gaseous Hf(MeCp)2, name: bis(methylcyclopentadienyl)hafnium
functional: ωB97M-V//ωB97X-D3(BJ)
remark: not checked against measurements; a ground state's spin is unsure
first vertical ionization energy: 5.22 eV
adiabatic ionization potential: 5.05 eV
EA (vertical): 0.03 eV

gaseous GeMe2(vinyl), name: dimethyl(vinyl)germanium
functional: r2SCAN-D4//ωB97X-D3(BJ)
remark: not checked against measurements
first vertical ionization energy: 7.16 eV
adiabatic ionization potential: 6.32 eV
EA (vertical): 0.64 eV
adiabatic electron affinity (EA_a): 1.26 eV
VDE of the anion: 1.78 eV

gaseous ReO2F2, name: difluorodioxorhenium
functional: CCSD(T)//ωB97X-D3(BJ)
remark: not checked against measurements
first vertical ionization energy: 10.03 eV
adiabatic ionization potential: 9.25 eV
EA (vertical): 2.06 eV
adiabatic electron affinity (EA_a): 2.76 eV
VDE of the anion: 3.49 eV

gaseous AuMe(CO), name: carbonyl(methyl)gold
functional: PBE0-D3(BJ)//ωB97X-D3(BJ)
remark: not checked against measurements
first vertical ionization energy: 9.50 eV
adiabatic ionization potential: 9.25 eV
adiabatic electron affinity (EA_a): 0.23 eV
VDE of the anion: 0.96 eV

gaseous ScCl3(AsH3), name: (arsine)trichloroscandium
functional: PBE0-D3(BJ)//ωB97X-D3(BJ)
remark: not checked against measurements
first vertical ionization energy: 10.56 eV
adiabatic ionization potential: 9.70 eV
EA (vertical): 0.49 eV
adiabatic electron affinity (EA_a): 1.19 eV
VDE of the anion: 1.71 eV

gaseous InHI2, name: hydridodiiodoindium
functional: ωB97M-V//ωB97X-D3(BJ)
remark: not checked against measurements
first vertical ionization energy: 9.46 eV
adiabatic ionization potential: 9.09 eV
adiabatic electron affinity (EA_a): 1.85 eV

gaseous SnF4(thf), name: tetrafluoro(tetrahydrofuran)tin
functional: B2GP-PLYP-D3(BJ)//ωB97X-D3(BJ)
remark: not checked against measurements
first vertical ionization energy: 11.63 eV
adiabatic ionisation potential (AIP) for forming the cation as weakly bound fragments: 10.16 eV
EA (vertical): 0.29 eV
adiabatic electron affinity EA_ad (anion fragments into a weakly bound complex): 1.70 eV
vertical detachment energy of the anion (weakly bound fragments): 4.31 eV

gaseous Mo(EtCp)H2, name: (ethylcyclopentadienyl)dihydridomolybdenum
functional: ωB97M-V//ωB97X-D3(BJ)
remark: not checked against measurements
first vertical ionization energy: 7.59 eV
adiabatic ionisation energy to the rearranged cation: 6.38 eV
EA (vertical): 0.70 eV